* Sc3Te (space group P4/mmm): r2SCAN meta-GGA interband ε2 (0.5 eV) 37, interband ε2 (0.75 eV) 26, interband ε2 (1 eV) 18, interband ε2 (1.25 eV) 16, interband ε2 (1.5 eV) 13, interband ε2 (2 eV) 10
* Sr4Pd5ZnP6 (space group Immm): r2SCAN meta-GGA interband ε2 (3 eV) 8.5, interband ε2 (5 eV) 6.4
* LaGe3 (space group R-3m): r2SCAN meta-GGA interband ε2 (0.5 eV) 126, interband ε2 (0.75 eV) 84, interband ε2 (1 eV) 49, interband ε2 (1.25 eV) 32, interband ε2 (1.5 eV) 23, interband ε2 (2 eV) 19
* ZrRhPtCu (space group Pmmm): r2SCAN meta-GGA interband ε2 (0.5 eV) 11, interband ε2 (0.75 eV) 11, interband ε2 (1 eV) 14, interband ε2 (1.25 eV) 19, interband ε2 (1.5 eV) 25, interband ε2 (2 eV) 42
* La2RhAg2 (space group C2/m): r2SCAN meta-GGA interband ε2 (0.5 eV) 69, interband ε2 (0.75 eV) 41, interband ε2 (1 eV) 26, interband ε2 (1.25 eV) 22, interband ε2 (1.5 eV) 21, interband ε2 (2 eV) 15
* Zr5In2Ge2 (space group Cmce): r2SCAN meta-GGA interband ε2 (0.5 eV) 46, interband ε2 (0.75 eV) 36, interband ε2 (1 eV) 31, interband ε2 (1.25 eV) 23, interband ε2 (1.5 eV) 22, interband ε2 (2 eV) 18
* Mg6PdCd2 (space group P-62m): r2SCAN meta-GGA interband ε2 (0.5 eV) 131, interband ε2 (0.75 eV) 77, interband ε2 (1 eV) 49, interband ε2 (1.25 eV) 29, interband ε2 (1.5 eV) 27, interband ε2 (2 eV) 20
* Mg3InGa4 (space group Pmma): r2SCAN meta-GGA interband ε2 (3 eV) 7.8, interband ε2 (5 eV) 1.5
* Ti5Si2Bi2 (space group Cmce): r2SCAN meta-GGA interband ε2 (0.5 eV) 67, interband ε2 (0.75 eV) 54, interband ε2 (1 eV) 36, interband ε2 (1.25 eV) 27, interband ε2 (1.5 eV) 22, interband ε2 (2 eV) 16
* ScPd3Ga2 (space group P63/mmc): r2SCAN meta-GGA interband ε2 (3 eV) 14, interband ε2 (5 eV) 6.1
* La2PtAl6Si4 (space group R-3m): r2SCAN meta-GGA interband ε2 (3 eV) 16, interband ε2 (5 eV) 10
* Ti3Mn (space group Immm): r2SCAN meta-GGA interband ε2 (0.5 eV) 44, interband ε2 (0.75 eV) 33, interband ε2 (1 eV) 35, interband ε2 (1.25 eV) 28, interband ε2 (1.5 eV) 27, interband ε2 (2 eV) 27
* ScPt5Ga (space group P4/mmm): r2SCAN meta-GGA interband ε2 (3 eV) 22, interband ε2 (5 eV) 8.5
* YGa6 (space group P4/nbm): r2SCAN meta-GGA interband ε2 (0.5 eV) 34, interband ε2 (0.75 eV) 41, interband ε2 (1 eV) 41, interband ε2 (1.25 eV) 45, interband ε2 (1.5 eV) 46, interband ε2 (2 eV) 36
* NiCu (space group Pmmn): r2SCAN meta-GGA interband ε2 (0.5 eV) 60, interband ε2 (0.75 eV) 47, interband ε2 (1 eV) 38, interband ε2 (1.25 eV) 32, interband ε2 (1.5 eV) 26, interband ε2 (2 eV) 18
* Ba2Pd2Ga (space group R-3m): r2SCAN+rVV10 interband ε2 (0.5 eV) 45, interband ε2 (0.75 eV) 30, interband ε2 (1 eV) 17, interband ε2 (1.25 eV) 14, interband ε2 (1.5 eV) 11, interband ε2 (2 eV) 6.6
* HfZrSnC (space group P-3m1): r2SCAN meta-GGA interband ε2 (0.5 eV) 21, interband ε2 (0.75 eV) 27, interband ε2 (1 eV) 23, interband ε2 (1.25 eV) 18, interband ε2 (1.5 eV) 17, interband ε2 (2 eV) 16
* MgRuB2 (space group Pnma): r2SCAN meta-GGA interband ε2 (0.5 eV) 58, interband ε2 (0.75 eV) 55, interband ε2 (1 eV) 45, interband ε2 (1.25 eV) 39, interband ε2 (1.5 eV) 22, interband ε2 (2 eV) 15
* Zr4RhC2 (space group Cmcm): r2SCAN meta-GGA interband ε2 (3 eV) 13, interband ε2 (5 eV) 10
* Y2Pt4ZnSi3 (space group P-4m2): r2SCAN meta-GGA interband ε2 (3 eV) 8.8, interband ε2 (5 eV) 8.1
* YTi2Rh3 (space group P4/mmm): r2SCAN meta-GGA interband ε2 (0.5 eV) 56, interband ε2 (0.75 eV) 49, interband ε2 (1 eV) 41, interband ε2 (1.25 eV) 31, interband ε2 (1.5 eV) 28, interband ε2 (2 eV) 20
* LaPdCuGa2 (space group I-4m2): r2SCAN meta-GGA interband ε2 (0.5 eV) 97, interband ε2 (0.75 eV) 42, interband ε2 (1 eV) 31, interband ε2 (1.25 eV) 18, interband ε2 (1.5 eV) 13, interband ε2 (2 eV) 10
* Ca3Au3Al8 (space group C2/m): r2SCAN meta-GGA interband ε2 (3 eV) 15, interband ε2 (5 eV) 4.7
* HfTiCu3 (space group P4/nmm): r2SCAN meta-GGA interband ε2 (3 eV) 15, interband ε2 (5 eV) 10